DFT results

the gas-phase dissociation Hacac → CH3CCHC(O)CH3 + OH, parent molecule: acetylacetone (enol); PBE0-D3(BJ)//ωB97X-D3(BJ) (remark: not checked against measurements); energy required to break the bond at T = 0 K: 5.11 eV
fluorinated β-Ga2O3(010), with 11.6 F per nm², reaction Ga* + F* + SiCl4(g) → GaCl* + SiFCl3(g) at a top Ga atom (originally bonded to 3 F and 2 O), 1.37 nm² cell; r²SCAN+rVV10 (remark: not checked against measurements; the surface is metastable, as it has a lower form); energy change on ligand uptake: -0.93 eV
Lu- and Ta-codoped o-HfO2 (Pca2₁), Lu at 3.12% and Ta at 3.12% of the cation sublattice, σ = 0, single SQS configuration, Hf30LuTaO64; r²SCAN+rVV10; direction-averaged clamped-strain static permittivity: 21.2; long-axis (a) static dielectric constant, strain-clamped: 18.9; static dielectric constant along b at fixed strain: 23.1; static dielectric tensor component ε33 at fixed strain, with 3 along the polar axis c: 21.5
TiN(111) with a complete O monolayer at the would-be N positions and 1/3 ML of H bound to O, C atom (in C5H9N2, which has no bond to the surface; bonded to 3 H and N; one of 2 alike) of reacted 1,3-dimethylimidazol-2-ylidene (turned into C5H9N2 (with H from the slab, with no bond to the surface)), areal coverage of 1.08 per square nanometer; r²SCAN ΔSCF on r²SCAN+rVV10 geometries (remark: its lab check passed, but had no case like this; an idealized termination; other products may be lower; the hole is probably overscreened in this small cell; a charge-transfer final state, so the main line may lie higher); C 1s core-level binding energy relative to EF (calibrated against one experimental peak): 287.77 eV
gas-phase ion-pair formation e⁻ + EtPO3H2 → CH3CHP(O)(OH)2⁺ (rearranged) + H⁻ + e⁻, parent molecule: ethylphosphonic acid; r²SCAN-D4//ωB97X-D3(BJ) (remark: not checked against measurements); thermochemical threshold at 0 K: 9.87 eV
NH2/NH-terminated amorphous Si3N4 (4.3 NH2/nm², 4.3 NH/nm²), reaction [C2H3O2]* + MoO2(acac)2 → acac* + [C2H3O2]MoO2(acac) (MoO2(acac)2 = bis(acetylacetonato)dioxomolybdenum) at a full inhibitor layer of acetic acid (bound by AcOH + NH2* → C2H3O2* + NH3; 4.3 per nm²), less one molecule per cell,, simulation cell cross-section 1.16 nm²; optB88-vdW//r²SCAN+rVV10 (remark: not checked against measurements; a higher saddle may lie on the way; a structure isn't fully relaxed; from a constrained structure, not a true saddle; its edge-sharing tetrahedra may be unusually reactive; one patch of a glass that a learned potential made; the slab has a lower form); ETS − E(separated reactants): 2.09 eV
reaction RuCl(CO)3* + AlH3Cl* → RuHCl(CO)3* + AlH2Cl* on the Al-terminated RuAl(100) surface; optB88-vdW//rev-vdW-DF2 (remark: this method puts whole depositions too far uphill); surface reaction energy ΔE, each adsorbate in its own cell: 0.55 eV
gaseous Sn(tBu)(NMe2)3, name: (tert-butyl)tris(dimethylamido)tin; B2GP-PLYP-D3(BJ)//ωB97X-D3(BJ) (remark: not checked against measurements); vertical ionization energy: 7.22 eV; adiabatic IP: 6.86 eV; AEA: 0.08 eV; E(neutral) − E(anion) at the anion's equilibrium geometry: 1.15 eV
V_O–H complex near the a-HfO2/a-SiO2 interface, a-HfO2 side of interface 1, d = 1.2 Å; HSE06 (remark: one site in one model; this method missed its lab check); isotropic hyperfine coupling constant A_iso of the 177Hf nucleus with the most spin density, charge state 0: 217.6 MHz
WSi2 (I4/mmm), randomly placed Ge atoms on Si sites, 3.2 per 100 lattice sites, or 5% of the Si sites; r²SCAN on PBEsol geometries; electronic density of states at the Fermi energy, N(EF): 0.083 states/(eV atom)
indium gallium zinc oxide (P2/m), nitrogen-for-oxygen substitution neighboring the gallium vacancy (N(O)–V(Ga)), ordered cation distribution, stable (not metastable) configuration for each charge state; DD-r²SCAN (remark: the pair may not be bound; the supercell may bias an open shell's anisotropy; not checked against measurements); slope of defect formation energy vs. (001) biaxial tensile strain, charge state -3, Fermi level at VBM: -290 meV/%; dE_f/dε (uniaxial stress ∥ [100], tensile ε > 0, q = -3, EF = E_VBM): -40 meV/%
gas-phase ion-pair formation e⁻ + Hf(OtBu)3 → Hf(OtBu)2⁺ + OtBu⁻ + e⁻; B2GP-PLYP-D3(BJ)//ωB97X-D3(BJ) (remark: not checked against measurements); thermochemical threshold at 0 K: 9.08 eV
the gas-phase dissociative ionization e⁻ + Ir(EtCp)(CO) → Ir(EtCp) + CO⁺ + 2 e⁻; B2GP-PLYP-D3(BJ)//ωB97X-D3(BJ) (remark: not checked against measurements; a ground state's spin is unsure); thermochemical threshold at 0 K: 17.12 eV
unsaturated Si bond (backing atoms Ge, Ge, Si) in the vicinity of the boundary between HfO2/SiO2 and Si0.75Ge0.25(001) constrained to the Si in-plane lattice parameter, 0.6 Å into the Si0.75Ge0.25 from interface 4, the lower (001) face of Si0.75Ge0.25 against SiO2, total charge +1, reaction: Si-H + H on an anion → bare Si + H2; HISS + transition-state theory with a kT/h prefactor (remark: one path at one site in one model; an end point may not be fully relaxed; the path dips below its end; the same calculation in HSE06 missed its lab check); common logarithm of the zero-point-corrected back-reaction rate in s⁻¹ at 125 °C: 6.3; common logarithm of the zero-point-corrected back-reaction rate in s⁻¹ at 400 °C: 9.3
wurtzite AlN with Ca on 16.7% of the cation sites and Hf on 16.7% of the cation sites, stress-free, one quasi-random Al32Ca8Hf8N48 cell; PBEsol (remark: the same calculation in r2SCAN+rVV10 missed its lab check); electromechanical coupling coefficient k_t²: 12.5 %
c-Ge (Fd-3m) containing 1.4×10²¹ P atoms per cm³ on lattice sites (3.12 at.%), neutral dopants in a periodic supercell, undoped r2SCAN lattice parameters, without SOC, CBM taken at L; r2SCAN (remark: the same calculation in HSE06 missed its lab check; the band edge that is followed isn't the host's outermost in this method); calculated doping-induced change in the separation of the host-like conduction and valence band edges: -0.034 eV